Computed values

crystal; symmetry; system; functional; remark; result
TaPtSi; #62; -; LDA; -; near-Fermi-level density of states (DOS, window half-width ≈ 0.4 eV) 0.517 states/eV per atom
WFe5Al4; P4/mmm; (101) surface, 5.6 Å film; PET-OMat-S (machine-learned potential); -; surface formation energy 2.43 J m⁻²
Mo₂ZnO₄; #2; neutral Zn vacancy, periodic cell with 42 atoms; HSEsol; -; near-Fermi-level density of states (DOS, window half-width ≈ 0.4 eV) 0.129 states/eV per atom
Ti₄Mn₃Ir; #47; -; GGA-PBEsol; -; formation energy -0.50 eV per atom
GeAs₂Te₄; #166; Br on the Te site (6-fold site), 1/16 substitution; vdW-DF2; doubtful: it includes the strain energy of another functional's geometry; substitution energy -1.19 eV
CdZnS2; F-43m; neutral S vacancy (next to 4 Cd), 32-atom cell, from the pure elements; AM05; doubtful: it includes the strain energy of another functional's geometry; formation energy 2.02 eV
Co₂PtAl₃; #123; (101) face, film thickness 10.7 Å; HISS; -; WF 3.72 eV
IrNi3; P4/mmm; -; PET-OMat-S (machine-learned potential); -; "C44 148.8 GPa; Hill-averaged Poisson ratio 0.302; longitudinal sound speed in the polycrystalline material 5.246 km/s; transverse sound velocity vt of the polycrystalline aggregate 2.796 km/s; Debye temperature (elastic) 408.0 K"